{"compound": "α-cristobalite SiO2(101) with 4.9 single silanols per nm²", "system": "band of the Si-O stretch of O bonded to Hf and Si (mixed with the Hf-O stretch of O bonded to Hf and Si; one mode per cell) at the reacting site after the step O-HfBr3* + H2O → O-HfBr2(OH)* + HBr (earlier: HfBr4 binds at O-H and loses Br as HBr), 1.6 nm² cell", "method": "r2SCAN+rVV10", "remark": "the product may have lower forms", "average length of the stretching bonds [Å]": 1.610, "bond-projected interatomic force constant in Cartesian coordinates [eV/Å²]": 25.6, "contribution of the assigned motion to the band [%]": 54}